Simulation summary

Formula  Symmetry  Method  Remark  CBM effective mass [m_e]
Na2PbCdCl6  R3  PBEsol  -  0.81
AsSe2S3F  P1  LDA  doubtful  0.76
Zn4Te3Se  Cm  r²SCAN  doubtful: this method may have relaxed the cell to another structure than the given one  0.36
Na2PbGeS4  I-42m  r²SCAN  doubtful  0.75
ordered GaP0.8Sb0.2  Imm2  GLLB-SC  doubtful  0.20
Mg2Al2S2Se3  P-3m1  r2SCAN+D3(BJ)  -  0.39
NaCaP  P4/nmm  PBEsol  -  0.25
MgCdZn2O4  I-42m  r²SCAN  -  0.22
KRbNa2S2  P4mm  AM05  -  0.29
K2TaBiO6  Fm-3m  r2SCAN+rVV10  -  0.27
Al5As2Sb3  I-4m2  PBEsol  -  0.38
LiNaMoO4  I-4  PBEsol  -  4.83